Computed values

[optB88-vdW] Au6Ag2Zn3 (#12), (100)-oriented surface, 9.2 Å thick film (remark: doubtful: it includes the strain energy of another functional's geometry): surface formation energy = 1.11 J/m2
[vdW-DF3-opt1] SrPdAuAs2 (#129), (100)-oriented surface, 4.5 Å thick film (remark: doubtful: it includes the strain energy of another functional's geometry): surface formation energy = 0.83 J/m2